When HfTiO4 (Pmmn) is calculated with r2SCAN, the electron band mass is 1.04 m₀. We ran r2SCAN+D3(BJ) on ordered In$_{0.4}$Al$_{0.6}$As$_{0.6}$Sb$_{0.4}$ (No. 44) and found that its electron band mass is 0.09 m₀. We ran OFR2 on C$_3$H$_5$NSe$_2$ (No. 2) (remark: doubtful) and found that its electron band mass is 3.23 m₀. When Ag$_2$SiO$_3$ (No. 19) (biaxially strained by +1.5% in the (001) plane) is calculated with r2SCAN, the electron band mass is 0.51 m₀. When Rb2TlCl5 (I4mm) is calculated with TM, the electron band mass is 0.56 m₀. When SrLa$_2$S$_2$F$_4$ (No. 139) is calculated with OFR2, the electron band mass is 0.57 m₀. We ran r2SCAN on Sc$_5$AlGaN$_7$ (No. 160) and found that its electron band mass is 0.34 m₀. We ran r2SCAN+D3(BJ) on ordered Hf$_{0.25}$Zr$_{0.75}$Se$_3$ (No. 8) (ε_[010] = -3%, uniaxial) and found that its electron band mass is 0.42 m₀. We ran rSCAN on Pb2ZnWO6 (I4/m) and found that its electron band mass is 1.44 m₀. We ran PBEsol on SnPbGe$_4$Si$_{10}$ (No. 38) (remark: doubtful: the gap is so narrow that the bands may be inverted) and found that its electron band mass is 0.22 m₀. We ran rev-vdW-DF2 on CuSbSeTe (No. 166) and found that its electron band mass is 0.12 m₀. We ran LDA (VWN) on Sr2Sc2O5 (P4/mmm) and found that its electron band mass is 0.75 m₀. We ran HSE06 on K2TeBr4I2 (C2/m) and found that its electron band mass is 0.66 m₀. When SeBr$_3$ (No. 8) is calculated with rev-vdW-DF2 (remark: doubtful), the electron band mass is 1.54 m₀. We ran HSE06 on pyrochlore Ca$_2$Ta$_2$O$_7$ and found that its electron band mass is 0.69 m₀. When ZnH12TeO9 (R3) (at 3 GPa) is calculated with HSE06, the electron band mass is 1.53 m₀.